First-principles data

rhombohedral Sc$_2$Zr$_3$Zn$_2$ in No. 160; GGA-PBEsol; density of states within about 0.4 eV of the Fermi level 0.766 states/eV per atom
La2Pd4AuAl3 in P-4m2; HSE06 hybrid DFT; density of states within about 0.4 eV of the Fermi level 0.512 states/eV per atom